Computed values

We ran r²SCAN+SOC on Pt3TiSi6(11-20) [P3m1, #156] (7.6 Å film) (remark: doubtful: it includes the strain energy of another functional's geometry) and found that its surface energy is 1.37 J/m².
When RhRu4Ti5(110) [P4/mmm, #123] (6.5 Å film) is calculated with HSE12 (remark: doubtful: it includes the strain energy of another functional's geometry), the surface energy is 2.86 J/m².
When the (11-20) surface of beta-USi2 [P6/mmm] (4.0 Å film) is calculated with DFT-r2SCAN (remark: doubtful: it includes the strain energy of another functional's geometry), the surface energy is 1.20 J/m².
We ran vdW-DF3-opt2 on SnNbTi2(001) [Cmcm, #63] (9.4 Å film) (remark: doubtful: it includes the strain energy of another functional's geometry) and found that its surface energy is 1.94 J/m².
We ran DFT-r2SCAN on CuLaCa2(110) [P4mm, #99] (5.1 Å film) and found that its surface energy is 0.58 J/m².
When Al3Mn(100) [P42/mnm, #136] (12.4 Å film) is calculated with DFT-r2SCAN, the surface energy is 1.63 J/m².
We ran HISS on the (11-20) surface of CdZn3Se2Te2 [R3m] (8.4 Å film) (remark: doubtful: it includes the strain energy of another functional's geometry) and found that its surface energy is 0.31 J/m².
We ran SevenNet-l3i5+D3(BJ) (machine-learned potential) on HfLi2Na2O4(001) [C2/m, #12] (6.1 Å film) and found that its surface energy is 0.77 J/m².
When Ni2YB2C(100) [I4/mmm, #139] (5.3 Å film) is calculated with PET-OMat-S (machine-learned potential), the surface energy is 2.06 J/m².
When the (11-20) surface of CaYPt4In2 [P-6m2] (11.3 Å film) is calculated with PET-OMat-S (machine-learned potential), the surface energy is 0.97 J/m².
We ran DFT-PBEsol on the (010) surface of Fe4Co4PtNi [Amm2] (3.6 Å film) and found that its surface energy is 2.73 J/m².
We ran DFT (LDA) on the (110) surface of Al2NP [Pmc21] (12.0 Å film) (remark: doubtful: it includes the strain energy of another functional's geometry) and found that its surface energy is 1.00 J/m².
We ran rMS-RPBEl on the (11-20) surface of MgHf2Ni4Al [P-3m1] (10.3 Å film) (remark: doubtful: it includes the strain energy of another functional's geometry) and found that its surface energy is 1.85 J/m².
When ZnRuLa(10-10) [P-62m, #189] (18.0 Å film) is calculated with MS-B86bl (remark: doubtful: it includes the strain energy of another functional's geometry), the surface energy is 1.07 J/m².
We ran DFT-HSE06 on RuK2Br6(001) [C2/m, #12] (11.8 Å film) and found that its surface energy is 0.06 J/m².
When the (11-20) surface of LaYCu2O4 [P-3m1] (3.7 Å film) is calculated with DFT-r2SCAN, the surface energy is 0.73 J/m².
When the (001) surface of Ca4PbTe5 [I4/mmm] (15.8 Å film) is calculated with PET-OMat-S (machine-learned potential), the surface energy is 0.30 J/m².
When InZnPd2(110) [Fm-3m, #225] (6.7 Å film) is calculated with DFT-PBEsol, the surface energy is 1.12 J/m².
When AgIrGe2(100) [Pmn21, #31] (3.7 Å film) is calculated with DFT-r2SCAN (remark: doubtful: it includes the strain energy of another functional's geometry), the surface energy is 0.92 J/m².
When the (001) surface of SrZn [Pnma] (15.5 Å film) is calculated with r²SCAN-L (remark: doubtful: it includes the strain energy of another functional's geometry), the surface energy is 0.52 J/m².
When VCsCl6(010) [C2/m, #12] (6.9 Å film) is calculated with DFT-HSE06, the surface energy is 0.02 J/m².
We ran DFT-PBEsol on Hg2STe(110) [I-42d, #122] (6.6 Å film) and found that its surface energy is 0.22 J/m².
We ran WC on the (001) surface of monoclinic ZrO2 [P21/c] (10.4 Å film) (remark: doubtful: it includes the strain energy of another functional's geometry) and found that its surface energy is 1.50 J/m². Experiment gives ZrO2 (monoclinic, P21/c) a mean surface energy of 3.4 J/m² (surface enthalpy, anhydrous surface, averaged over facets, calorimetry on nanoparticles).
We ran r²SCAN+rVV10 on the (100) surface of Cd3Zn2S3Se2 [Imm2] (8.1 Å film) (remark: doubtful: it includes the strain energy of another functional's geometry) and found that its surface energy is 0.52 J/m².
We ran GAM on the (10-11) surface of LiSnAs [R-3m] (14.4 Å film) and found that its surface energy is 0.21 J/m².
We ran PBEsol+SOC on CsCl-type NpAs(110) (9.7 Å film) and found that its surface energy is 1.03 J/m².
When the (010) surface of Sr6GeN2 [C2/m] (7.9 Å film) is calculated with PET-OMAD-S (machine-learned potential), the surface energy is 0.30 J/m².
When InZn2La2(100) [P4/mbm, #127] (14.4 Å film) is calculated with DFT-HSE06 (remark: doubtful: it includes the strain energy of another functional's geometry), the surface energy is 0.93 J/m².
We ran DFT-PBEsol on AlGa2InO6(110) [C2/c, #15] (13.0 Å film) and found that its surface energy is 1.03 J/m².
When the (001) surface of monoclinic GeO2 [P21/c] (7.0 Å film) is calculated with PET-OMAD-S (machine-learned potential), the surface energy is 1.26 J/m².
We ran DFT-HSE06 on Pb2Lu(100) [I4/mmm, #139] (11.5 Å film) (remark: doubtful: it includes the strain energy of another functional's geometry) and found that its surface energy is 0.71 J/m².
We ran PET-OMat-S (machine-learned potential) on IrFe2(010) [Cmcm, #63] (13.2 Å film) (remark: not the ground state) and found that its surface energy is 1.90 J/m².